When Fe2SiGe (P21) is calculated with MACE-MPA-0 (machine-learned potential), the energy of mixing from FeSi and FeGe in the P213 structure is 20.88 meV/atom.